{"formula": "La2YSbO7", "sg": "Imma", "case": "300 K", "xc": "r2SCAN", "cubic anharmonic force as a percentage of the harmonic force at classical thermal displacements": 15, "percentage of the inverse lifetime of heat-carrying phonons due to four-phonon collisions": 14, "coherence contribution to lattice thermal conductivity in percent": 19}
{"formula": "Cu4In3AlSe8", "sg": "P1", "case": "at 300 K", "xc": "r2SCAN", "a-axis lattice thermal conductivity [W/(m·K)]": 4.9, "κ_lat (b axis) [W/(m·K)]": 5.3, "lattice thermal conductivity κ_l in the c direction [W/(m·K)]": 5.2}
{"formula": "Sr2CrWO6", "sg": "P2_1/c", "xc": "r2SCAN+U", "remark": "without LO-TO splitting", "maximum zone-center phonon frequency (no LO-TO splitting) [cm^-1]": 848}
{"formula": "Ca10(PO4)6S", "sg": "P-3", "xc": "r2SCAN", "rms displacement of Ca along c at 298 K [angstrom]": 0.082, "square root of the mean-square displacement (MSD) of Ca along an axis normal to c at 298 K [angstrom]": 0.097, "rms displacement of P along c at 298 K [angstrom]": 0.072, "square root of the mean-square displacement (MSD) of P along an axis normal to c at 298 K [angstrom]": 0.074, "rms displacement of O along c at 298 K [angstrom]": 0.104, "square root of the mean-square displacement (MSD) of O along an axis normal to c at 298 K [angstrom]": 0.110}
{"formula": "CaZn2N2", "sg": "P-3m1", "case": "holes", "xc": "HSE06+SOC", "thermopower at 600 K for a doping level of 1e+18 cm⁻³ [μV/K]": 633, "thermopower at 600 K for a doping level of 1e+19 cm⁻³ [μV/K]": 435, "thermopower at 600 K for a doping level of 1e+20 cm⁻³ [μV/K]": 246, "thermopower at 600 K for a doping level of 1e+21 cm⁻³ [μV/K]": 108}
{"formula": "dissakisite-(La) (CaLaMgAl2Si3O12(OH))", "xc": "r2SCAN", "remark": "without LO-TO splitting", "maximum zone-center phonon frequency (no LO-TO splitting) [cm^-1]": 3315}
{"formula": "CaAsO3", "sg": "P-1", "case": "holes", "xc": "HSE06+SOC", "thermopower at 300 K for a doping level of 1e+18 cm⁻³ [μV/K]": 702, "thermopower at 300 K for a doping level of 1e+19 cm⁻³ [μV/K]": 504, "thermopower at 300 K for a doping level of 1e+20 cm⁻³ [μV/K]": 306, "thermopower at 300 K for a doping level of 1e+21 cm⁻³ [μV/K]": 112}
{"formula": "Ag3SbSe2S2", "sg": "C2", "xc": "r2SCAN+rVV10 and r2SCAN", "remark": "signs depend on the cell's orientation", "piezoelectric constant d34 [pC/N]": 1.8, "piezoelectric constant d36 [pC/N]": -7.8}